one Ta atom on free-standing monolayer 1H-MoTe2 with one Te vacancy in the upper face, at the transition state for passing through | r²SCAN+rVV10 | deformation energy, E_def, of the 2D sheet: 2.74 eV
free-standing monolayer h-BN with a Stone-Wales defect and one adsorbed W atom, at the transition state for passing through | r²SCAN+rVV10 (remark: the atom heals the defect) | deformation energy, E_def, of the 2D sheet: 0.52 eV
one Ir atom on free-standing monolayer 1H-WS2 with O in place of one S of the upper face, at the transition state for passing through | r²SCAN+rVV10 | deformation energy, E_def, of the 2D sheet: 8.55 eV
one Mo atom on free-standing monolayer h-BN with a four-atom hole (one N and its three neighbours) whose 6 rim atoms each carry one H, at the transition state for passing through | r²SCAN+rVV10 | deformation energy, E_def, of the 2D sheet: 1.61 eV
single-atom Bi on a suspended graphene sheet with a 4O-substituted divacancy rim, at the transition state for passing through | r²SCAN+rVV10 | deformation energy, E_def, of the 2D sheet: 4.37 eV
Na adatom on freestanding h-BN monolayer with a B vacancy, biaxially stretched by 2%, at the transition state for passing through | r²SCAN+rVV10 | deformation energy, E_def, of the 2D sheet: 1.03 eV
one Rh atom on a free-standing graphene membrane with a F-terminated nanopore made by removing one six-membered ring, with 6 rim atoms bearing one F each, at the transition state for passing through | r²SCAN+rVV10 | deformation energy, E_def, of the 2D sheet: 2.73 eV
K single atom + V_Se(top) in free-standing 1H-MoSe2 monolayer, at the transition state for passing through | r²SCAN+rVV10 | deformation energy, E_def, of the 2D sheet: 5.79 eV
K single atom + V_Te(top) in free-standing 1H-MoTe2 monolayer, at the transition state for passing through | r²SCAN+rVV10 | deformation energy, E_def, of the 2D sheet: 4.43 eV
one Mo adatom on 2% biaxially tensile-strained free-standing monolayer 1H-MoS2 with two S vacancies, one on each face, as near as they can be, at the transition state for passing through | r²SCAN+rVV10 | deformation energy, E_def, of the 2D sheet: 2.86 eV
one Ti atom on free-standing monolayer 1H-MoS2 with two S vacancies, one in each face and as close as they can be, at the transition state for passing through | r²SCAN+rVV10 | deformation energy, E_def, of the 2D sheet: 3.91 eV
individual Sb atom on a free-standing 1H-WS2 monolayer in which O occupies one S site of the upper S plane, at the transition state for passing through | r²SCAN+rVV10 | deformation energy, E_def, of the 2D sheet: 9.48 eV
Mo single atom + V_S(top) in free-standing 1H-TaS2 monolayer, at the transition state for passing through | rev-vdW-DF2 | deformation energy, E_def, of the 2D sheet: 3.57 eV
one Pd atom on free-standing pristine monolayer 1H-WSe2, at 4% biaxial tension, at the transition state for passing through | r²SCAN+rVV10 | deformation energy, E_def, of the 2D sheet: 4.77 eV
lone Rh atom on a substrate-free pristine 1T-PtS2 single layer, at the transition state for passing through | r²SCAN+rVV10 | deformation energy, E_def, of the 2D sheet: 5.75 eV
one Ti atom on free-standing graphene with a N-substituted C monovacancy (3 N atoms replacing the rim atoms), at the transition state for passing through | r²SCAN+rVV10 | deformation energy, E_def, of the 2D sheet: 2.72 eV